First-principles data

optB88-vdW//rev-vdW-DF2 run on adsorbed Al(C2H5)3 on the Al/Sc-terminated (111) surface of Al3Sc at a cyclopentadienyl precoverage of 2.5 nm⁻², 2.03 nm² cell (remark: the same calculation in rev-vdW-DF2 missed its lab check on clean surfaces; the surface itself rearranges; the clean surface's cell may differ in width) finished: shift in adsorption energy vs. the clean surface (positive if weaker) = 0.30 eV
LAK on r²SCAN geometries run on amorphous In-Ga-Zn-O (In:Ga:Zn = 4:1:1), Ga atom (neighbours O at 1.82, 1.86 and 1.86 Å; H at 1.65 Å; nearest metal In at 3.14 Å; 1.65 Å from the defect) at an O vacancy holding one H (charge +1; as H on metal; the missing O was bonded to 2 In, 1 Ga and 1 Zn; nearest metals Ga at 1.9 Å, In at 2.3 Å, Zn at 2.5 Å, In at 2.7 Å and In at 3.9 Å) (remark: such values missed their lab check; a learned potential made the glass) finished: C_Q (e²qQ/h) of ⁷¹Ga = -11.4 MHz, quadrupolar asymmetry parameter ηQ = 0.67
r2SCAN run on amorphous In-Ga-Zn-O (In:Ga:Zn = 2:1:2), Zn atom (bonded to 4 O; 3.75 Å from the defect) at an O vacancy holding one H (charge -1; as H on metal; the missing O was bonded to 3 In and 1 Zn; nearest metals In at 1.8 Å, In at 2.2 Å, Zn at 2.2 Å, In at 2.3 Å and Zn at 3.7 Å) (remark: such values missed their lab check; a learned potential made the glass; it may ionize in a larger cell; metals trap two of the electrons, and in HSE06 such forms are almost never as stable as charge +1) finished: ⁶⁷Zn C_Q = -21.4 MHz, quadrupolar asymmetry parameter ηQ = 0.73
HSE06 ΔSCF run on SiO2 on Si0.75Ge0.25(001) pseudomorphic to Si, Ge atom (bonded to 3 Si at 2.39 to 2.47 Å; 2.0 Å from the defect's centre; 6.6 Å into the Si0.75Ge0.25 from the interface) at a Ge vacancy (charge -1; spin moment 1 μB; 7.7 Å into the Si0.75Ge0.25 from the interface) in a stack (remark: atoms' shifts narrowly missed their lab check; one small model of the interface; the alloy is an ordered stand-in; the mean of any spin-split line) finished: Ge 2p chemical shift relative to the same atom in the absence of the defect = -0.78 eV
HSE06 run on 4H-SiC [P63mc], vacancy–H defect pair (V_Si–H_i), on the hexagonal site of Si, net spin 2 μB at charge -1 and 1 μB at charge -2, in a metastable form at charge -2 (remark: the spin is unsure; from an extrapolated curve; such barriers missed their lab check, and real ones can be far lower) finished: classical e⁻ capture barrier (CCD curve crossing, q_initial = -1) = 0.12 eV
r²SCAN+rVV10//rev-vdW-DF2 run on bond scission in adsorbed HCHO yielding HCO* + H* on the Si/Ti-terminated (131) plane of the C54 polymorph of TiSi2 (Miller indices for a < b < c) (remark: not checked against measurements) finished: reaction energy at infinite separation of the adsorbed species = 0.15 eV
r2SCAN run on amorphous In-Ga-Zn-O (In:Ga:Zn = 1:4:1), O atom (bonded to 2 Ga and 1 Zn; 3.61 Å from the defect) at an O vacancy holding two H (charge 0; as two H on metals; the missing O was bonded to 2 Ga and 1 Zn; nearest metals Ga at 1.8 Å, Ga at 2.4 Å, Zn at 2.6 Å, Ga at 3.0 Å and Ga at 3.6 Å) (remark: not checked against measurements; a learned potential made the glass; includes a lasting rearrangement of the glass; with the core hole its sign may differ) finished: initial-state contribution to the O 1s binding energy shift from the average over O atoms in the defect-free film = -0.03 eV, ΔEB(O 1s, initial state) with respect to the same site in the defect-free cell = 0.00 eV
r²SCAN on r²SCAN+rVV10 geometries run on fluorine-terminated m-HfO2(001) with a bridging F density of 7.6 nm⁻², surface O atom (bonded to 2 Hf, and to C of the adsorbate; 0.1 Å below the adsorbate-free surface's top heavy atom) beside reacted hexafluorobutadiene (split into C4F5 (on Hf and O) and F (on Hf)), coverage 0.95 per nm² (remark: one of several forms of this termination; the surface is metastable, as it has a lower form; other products may be lower) finished: Q_Bader of O (ground state) = -1.23 e, Bader charge on O in the core-hole state, including the charge of the hole = -0.73 e
dielectric-dependent range-separated hybrid r²SCAN run on adjacent substitutional zirconium (on the molybdenum site) and oxygen (on the sulfur site) in free-standing monolayer 2H-MoS2 (remark: such values missed their lab check) finished: trap level Et − Ev (−/2−) = 2.24 eV, trap depth Ec − Et (−/2−) = 0.51 eV, (-1/-2) charge transition level relative to the vacuum level = -4.42 eV
rev-vdW-DF2 run on HCO adsorbed on Ir(211) precovered with 1.6 (MeCp) per nm², 1.82 nm² cell finished: shortest C–Ir bond length between adsorbate and surface = 1.93 Å, shortest O–Ir bond length between adsorbate and surface = 2.12 Å, internal C-H bond length of the adsorbate = 1.11 Å, internal C-O bond length of the adsorbate = 1.28 Å
r²SCAN+rVV10 run on NH2/NH-terminated β-Si3N4(0001) (6.0 and 6.0 nm⁻², respectively), reaction Ga-N-H* + BCl3 → Ga-N-BCl2* + HCl (next cycle's ligand exchange; following N-H* + GaMe3 → N-GaMe2* + CH4 and then N-GaMe2* + NH3 → N-GaMe(NH2)* + CH4 and then N-GaMe(NH2)* + NH3 → N-Ga(NH2)2* + CH4; the grafted Ga is bonded to one N and one NH2 of the surface), 1.50 nm² cell (remark: this method missed its lab check on barriers) finished: forward barrier from the adsorbed state = 0.89 eV, saddle-point energy relative to the reactant asymptote = -1.33 eV, reverse barrier from the adsorbed products = 0.05 eV, effective barrier with desorption included (largest climb from any state to a later one along the reaction path) = 1.51 eV
HSE06 run on cubic Y2O3 [Ia-3], Cu on Y's site, on the Y site with 6 O neighbours at a mean 2.28 Å, net spin 2 μB at charge +2 and 1 μB at charge +1 (remark: the same atoms are lower as another defect; from an extrapolated curve; such values missed their lab check) finished: Franck–Condon shift dFC in charge state +2, from the geometry of charge state +1 = 1.06 eV, S (q = +2, from the q = +1 geometry) = 27
r²SCAN molecular dynamics run on initially clean Ru(0001) surface with Cl at a coverage of 7.9 × 10¹⁴ cm⁻², recoil ejection of RuCl from the surface, kick along the outward normal to the group fragment of 1 Ru and 1 Cl as a whole with ligands that it shared with its neighbours, which has 9 Ru-Ru, 2 Ru-Cl and 2 Cl-Ru bonds to the surface and whose Ru lies 2.09 Å below the highest atom, 0.76 nm² cell at 0 K, one trajectory after a recoil of 10.08 eV finished: magnetic moment within the fragment of 1 Ru and 1 Cl's atomic spheres (at 129.54 fs) = 3.36 μB, magnetic moment within the fragment of 1 Ru and 1 Cl's atomic spheres (at 154.46 fs) = 3.25 μB, magnetic moment within the fragment of 1 Ru and 1 Cl's atomic spheres (at 183.98 fs) = 3.19 μB, magnetic moment within the fragment of 1 Ru and 1 Cl's atomic spheres (at 218.86 fs) = 3.14 μB, magnetic moment within the fragment of 1 Ru and 1 Cl's atomic spheres (at 263.52 fs) = 2.95 μB
DD-PBE0 on HSE06 geometries run on zinc-blende GaAs [F-43m], Ir at the Ga position, charge 0, spin 1, about Cs symmetry, nucleus: As with 1 Ir at 2.40 Å and 3 Ga at 2.45 to 2.49 Å, 2.4 Å from the atom with the most spin, mean of 2 alike (remark: the ground state is unsure) finished: ⁷⁵As NQCC = 24.9 MHz, spin density integrated over the atom's Voronoi cell = 0.131 electrons
r²SCAN ΔSCF on r²SCAN+rVV10 geometries run on amorphous SiO2 with 4.1 OH per nm², surface O atom (bonded to Si; accepting an H bond from O; 0.7 Å below the adsorbate-free surface's top heavy atom) beside intact adsorbed OH, coverage 0.69 per nm² (remark: its lab check passed, but had no case like this; one small patch, and a learned potential made the glass; the surface is metastable, as it has a lower form; a bond of the surface opens; about the mean of a spin-split line) finished: initial-state contribution to the substrate-referenced oxygen 1s binding-energy shift = 1.02 eV
r2SCAN run on Ta [Im-3m], Pd migration by the vacancy mechanism, path: the lowest for long-range travel, on Ta's site, paired with a vacancy of Ta (remark: the same calculation in PBEsol missed its lab check) finished: ΔP_min, lowest principal value of the transition-state elastic dipole tensor less the orientational average of the ground-state one (P > 0 for expansion) = 1.3 eV, intermediate principal value of the saddle-point elastic dipole tensor relative to the orientation-averaged ground state (positive = expansive) = 2.8 eV, ΔP_max, largest principal elastic dipole of the transition state after subtracting the orientation-averaged ground-state dipole (positive for dilatation of the crystal) = 2.8 eV
rev-vdW-DF2 run on clean Al(111), ordered monolayer of the alkyne C14H26 (R-C≡CH → RCC* + ½ H2, R = dodecyl), 3.63 molecules per nm², 1 per cell (remark: this kind of calculation missed its lab check; such changes were mostly too negative; a thicker slab binds a little more weakly) finished: work function shift relative to the uncoated surface = -1.20 eV
PBEsol ΔSCF on r²SCAN+rVV10 geometries run on pristine p(2×2)-reconstructed Si(100) with buckled dimers, C atom (bonded to 3 H and N; one of 8 alike) of intact adsorbed Zr(NMe2)4, coverage 0.85 per nm² (remark: not checked against measurements) finished: ΔBE C 1s vs. isolated Zr(NMe2)4 molecule (C bonded to 3 H and N, 8-atom average) = 0.01 eV
ωB97M-V/SMD//B3LYP-D4 with 12 explicit outer waters plus a DLPNO-CCSD(T) correction found without them run on ligand substitution in water (C2O4²⁻ + [Ir(H2O)6]³⁺ ⇌ [Ir(C2O4)(H2O)4]⁺ + 2 H2O), ligand, in any protonation state: oxalate (remark: the same calculation in ωB97M-V/SMD missed its lab check; the method's mean absolute error on like measurements is 2.3 log units) finished: binding constant expressed as log10 K at 25 °C = 16.9
HSE06 on r²SCAN geometries run on amorphous In-Ga oxide (In:Ga = 1:5), Ga atom (bonded to 4 O; 3.88 Å from the defect) at an O vacancy holding two H (charge +2; as one H on metal and a hydroxyl; the missing O was bonded to 3 Ga; nearest metals Ga at 1.9 Å, Ga at 1.9 Å, Ga at 3.1 Å, Ga at 3.8 Å and Ga at 3.9 Å) (remark: such values missed their lab check; a learned potential made the glass) finished: C_Q (e²qQ/h) of ⁷¹Ga = 23.4 MHz
r2SCAN run on interstitial O at the Σ9 (221)[1-10] symmetric tilt grain boundary in fluorite CoSi2, one solute atom per 1.27 nm² (remark: not checked against measurements) finished: effect of solute on work of separation, per solute atom, Rice-Wang (positive = cohesion-enhancing, negative = embrittling), without solute rearrangement to other surface sites = -1.39 eV, ΔW_sep per unit area, no solute redistribution after cleavage = -0.18 J/m^2, ΔEFS, interstitial solute from bulk CoSi2 to the cleaved surface, solute not relocated after cleavage (negative if bound) = -2.57 eV
r²SCAN+rVV10 run on a single Hf adatom on bare RuAl(110) (remark: this method missed its lab check on metal adatoms; the slab's magnetism may be an artefact) finished: adsorption energy relative to the free atom (negative = bound) = -7.156 eV
ωB97M-V/SMD//B3LYP-D4 run on fourth transition state in the aqueous cleavage of the B-O bond of B(OH)2-OSi(OH)3 (a cluster model of borosilicate glass) by water, 2 further explicit waters, in pure water, associative path; at this point: B-O breaks and H transfer finished: Wiberg bond index of the B–O bond to the leaving group = 0.55, IAO charge on the central B atom = 0.90 e, IAO-derived partial atomic charge on the O being displaced = -0.86 e
G0W0@r²SCAN + r²SCAN+rVV10 relaxation energies run on Al4Sb3As [P-43m], F on Sb's site, an ordered alloy (remark: spin-orbit coupling matters here, and is left out; a charge may not be stable; not converged with the cell's size; not checked against measurements) finished: trap level Et − Ev (0/2−) = 1.50 eV
r²SCAN+rVV10 run on clean Rh(111), loss peak (mostly the C-H stretch of CH3 bonded to two Rh; the lower in wavenumber of 2 such) in the infrared difference spectrum (after less before, reacting groups only, field normal to the surface, 20 cm-1 line width) of the step Me* + H* → CH4 (earlier: CH4 dissociates at a bond to H), 1.0 nm² cell (remark: not checked against measurements; the product may have lower forms) finished: infrared (IR) absorption intensity lost per simulation cell, as for one line of the same height = 1.7 km/mol
RPBE//rev-vdW-DF2 run on reaction Co(acac)2(g) + (CH3)3CNH2(g) → Co(s) + 2 OCHCHCO(g) + CHCNH2(g) + 3 C2H6(g), acac: acetylacetonate (remark: this method missed its lab check, putting depositions too far uphill) finished: electronic energy change of the reaction, ΔE = 3.81 eV, free energy change of the reaction at 200 °C, 1 bar of each gas = 0.11 eV, free energy change of the reaction at 300 °C, 1 bar of each gas = -0.58 eV, free energy change of the reaction at 400 °C, 1 bar of each gas = -1.26 eV
ωB97M-V/SMD//B3LYP-D4 run on the aqueous cleavage of the Si-N bond of Si(NH2)2(OH)-NHSiH3 (a cluster model of silicon nitride) by water, 2 further explicit waters, in pure water, associative path (remark: this method missed its lab check; ωB97M-V's Si-N barriers are far below those from measured etch rates) finished: gas-phase electronic energy component of the Gibbs free energy of activation at 25 °C = 49.5 kJ mol⁻¹, continuum solvation contribution to the Gibbs energy of activation at 25 °C = -39.8 kJ mol⁻¹, ΔZPVE term in ΔG‡ (25 °C) = 6.8 kJ mol⁻¹, thermal correction to ΔH‡ at 25 °C (ZPE not included) = -6.1 kJ mol⁻¹, entropy correction (-TΔS) to the Gibbs activation energy at 25 °C = 54.2 kJ mol⁻¹
PBEsol run on Sn4 adsorbed on single-layer 1T-SnS2, unreacted with the surface (remark: the same calculation in r2SCAN+rVV10 missed its lab check) finished: heaped or upright minus flat-lying energy difference = 0.22 eV
r2SCAN run on amorphous In-Ga-Zn-O (In:Ga:Zn = 5:1:6), O atom (bonded to 1 In, 1 Ga and 2 Zn; 2.79 Å from the defect) at an O vacancy with one H 2.7 Å away (charge -1; as H on metal; the missing O was bonded to 1 In and 3 Zn; the metals nearest to the vacant site are Zn at 1.6 Å, Zn at 1.8 Å, In at 2.0 Å, Zn at 2.2 Å and Zn at 3.1 Å) (remark: such values missed their lab check; a learned potential made the glass; it may ionize in a larger cell; metals trap two of the electrons, and in HSE06 such forms are almost never as stable as charge +1) finished: electric quadrupole coupling constant C_Q of the O-17 nucleus = 2.20 MHz, quadrupolar asymmetry parameter ηQ = 0.29
LAK on r²SCAN geometries run on amorphous InGaZnO4 quenched at 270 K/ps, O atom (bonded to 2 Ga and 1 Zn; to 1 In, 1 Ga and 1 Zn without the defect; 2.47 Å from the defect) at an O vacancy with one H 3.0 Å away (charge -1; as H on metal; the missing O was bonded to 1 In, 1 Ga and 1 Zn; the metals nearest to the vacant site are Zn at 1.6 Å, In at 2.0 Å, Ga at 2.5 Å, Zn at 3.1 Å and Zn at 3.5 Å) (remark: such values missed their lab check; a learned potential made the glass; it may ionize in a larger cell; metals trap two of the electrons, and in HSE06 such forms are almost never as stable as charge +1; includes a lasting rearrangement of the glass) finished: electric quadrupole coupling constant C_Q of the O-17 nucleus = 4.86 MHz
PBE0-D3(BJ)/SMD//B3LYP-D4 run on Ge-Se bond breaking by HCl(aq) in GeSe modeled as a GeH2(OH)-SeGeH3 cluster, 3 further explicit waters, etchant at 1 mol/L, its parts already together, associative path (remark: this method missed its lab check; the change with temperature is unreliable) finished: log10 k (Eyring, per bond, k in s⁻¹, 80 °C, 1 M preassociated etchant) = 3.2
HSE06 on r²SCAN geometries run on P-4m2 phase of Si3Ge with arsenic substituted for 1.04% of its silicon atoms (3.8×10²⁰ dopants per cm³), ordered alloy, periodic array of neutral dopants, site beside 2 Si and 2 Ge, at the undoped r2SCAN lattice, site symmetry mm2, no spin-orbit coupling (remark: this method missed its lab check; another form is close in energy, and other methods may prefer it) finished: calculated doping-induced band gap change between the host-like band edges = -0.019 eV